Simulation summary

SiSeS (I2_12_12_1, #24) by PBEsol+D3(BJ) -> energy of mixing from SiS2 and SiSe2 in the I-42d structure 6.080 meV/atom